Simulation summary

Q: What does RPBE give for hcp Zn (10-10) [No. 194] (11.4-Å-thick slab)?
A: The density of states N(E) averaged over approximately E_F ± 0.4 eV is 0.283 states/eV per atom.

Q: What does r2SCAN give for a P atom occupying a Si lattice site (P_Si) (site 6 of 8) in Si2 Sn1 [No. 8] (4.17% P doping)?
A: The density of states N(E) averaged over approximately E_F ± 0.4 eV is 0.123 states/eV per atom.

Task: estimate the r2SCAN result for a Si atom occupying an Al lattice site (Si_Al) in B2 IrAl (substituted fraction x = 1/16) (remark: doubtful).
Answer: density of states N(E) averaged over approximately E_F ± 0.4 eV 0.320 states/eV per atom

Task: estimate the r2SCAN result for a Ni atom occupying a Co lattice site (Ni_Co) (site 6 of 7) in Co7 Cu3 [No. 38] (14.3% Ni doping).
Answer: density of states N(E) averaged over approximately E_F ± 0.4 eV 0.752 states/eV per atom, near-E_F spin polarization -62.04 %, total spin moment m_s of the cell 11.32 μ_B and maximum atom-resolved spin moment 1.966 μ_B

Q: What does PBE give for a Ge atom occupying a Si lattice site (Ge_Si) (next to 4 Si and 4 Zr) in Si2 Zr1 [No. 63] (5% Ge doping)?
A: The density of states N(E) averaged over approximately E_F ± 0.4 eV is 0.258 states/eV per atom.

Q: What does PBE give for ZnSiP2 [R3m]?
A: The density of states N(E) averaged over approximately E_F ± 0.4 eV is 0.150 states/eV per atom.

Q: What does r2SCAN give for KHg2 [Imma]?
A: The density of states N(E) averaged over approximately E_F ± 0.4 eV is 0.451 states/eV per atom.

Q: What does LDA give for a Sb atom occupying a Se lattice site (Sb_Se) (next to 2 Sn and 1 Zr) in Se4 Sn1 Zr1 [No. 10] (substituted fraction x = 1/16)?
A: The density of states N(E) averaged over approximately E_F ± 0.4 eV is 0.295 states/eV per atom.

Q: What does LDA give for Y3Sc3FeP2 [Amm2]?
A: The density of states N(E) averaged over approximately E_F ± 0.4 eV is 0.987 states/eV per atom.

Task: estimate the PBEsol result for neutral antisite Sn on the Fe sublattice (Sn_Fe) in L21 VFe2Sn (32-atom host supercell) (remark: not the ground state).
Answer: density of states N(E) averaged over approximately E_F ± 0.4 eV 0.976 states/eV per atom, near-E_F spin polarization 36.22 %, total spin moment m_s of the cell 9.367 μ_B and maximum atom-resolved spin moment 1.222 μ_B

Q: What does WC give for a neutral Al-site vacancy (V_Al) in B20 PtAl [No. 198] (32-atom host supercell) (remark: doubtful)?
A: The density of states N(E) averaged over approximately E_F ± 0.4 eV is 0.333 states/eV per atom.

Q: What does LDA give for C2 Ta1 V1 [No. 166]?
A: The density of states N(E) averaged over approximately E_F ± 0.4 eV is 0.417 states/eV per atom.

Task: estimate the r2SCAN result for ordered NiSn0.125Ge0.125Si0.75 [No. 38].
Answer: density of states N(E) averaged over approximately E_F ± 0.4 eV 0.295 states/eV per atom and ΔE_mix vs. Pmm2 Ni4GeSi3 and Pmm2 Ni4SnSi3 4.390 meV/atom

Task: estimate the GFN1-xTB (tight binding) result for C1 Ge1 Si2 [No. 160].
Answer: density of states N(E) averaged over approximately E_F ± 0.4 eV 0.163 states/eV per atom

Q: What does optB88-vdW give for neutral antisite Ti on the Hf sublattice (Ti_Hf) in Hf1 N2 O1 Ti2 [No. 107] (30-atom host supercell)?
A: The density of states N(E) averaged over approximately E_F ± 0.4 eV is 0.452 states/eV per atom.

Q: What does PBEsol give for an In atom occupying a Ta lattice site (In_Ta) (site 2 of 4) in C2 Si1 Ta1 [No. 156] (25% In doping)?
A: The density of states N(E) averaged over approximately E_F ± 0.4 eV is 0.249 states/eV per atom.

Q: What does PBE give for S substituting for N in rock-salt TiN [Fm-3m] (25% S)?
A: The density of states N(E) averaged over approximately E_F ± 0.4 eV is 0.585 states/eV per atom.

Task: estimate the LAK result for a neutral O interstitial defect (O_i) in Pt2 Se6 Sn1 [No. 164] (36-atom host supercell).
Answer: density of states N(E) averaged over approximately E_F ± 0.4 eV 0.076 states/eV per atom

Q: What does LDA give for a Pb atom occupying an In lattice site (Pb_In) (next to 6 Te) in Ga1 In2 Se1 Te2 [No. 156] (12.5% Pb doping)?
A: The density of states N(E) averaged over approximately E_F ± 0.4 eV is 0.408 states/eV per atom.

Q: What does LDA give for C49 TiSi2?
A: The density of states N(E) averaged over approximately E_F ± 0.4 eV is 0.280 states/eV per atom.

Task: estimate the PBE result for a Ga atom occupying a Si lattice site (Ga_Si) in Co1 Ni3 Si8 [No. 221] (substituted fraction x = 1/16).
Answer: density of states N(E) averaged over approximately E_F ± 0.4 eV 0.211 states/eV per atom

Task: estimate the PBE result for neutral antisite Si on the Pd sublattice (Si_Pd) in Pd1 Ru1 Si4 [No. 166] (24-atom host supercell).
Answer: density of states N(E) averaged over approximately E_F ± 0.4 eV 0.363 states/eV per atom

Q: What does PBEsol give for WMoAl10 [P312]?
A: The density of states N(E) averaged over approximately E_F ± 0.4 eV is 0.193 states/eV per atom.

Task: estimate the PBE result for Nb substituting for Ti in HfTiSi4 [F222] (1 in 6).
Answer: density of states N(E) averaged over approximately E_F ± 0.4 eV 0.326 states/eV per atom